* AgIn2Te3I (space group Cm), (010) surface, 8.9 Å film: HSE calculated minimum vertical band gap 1.413 eV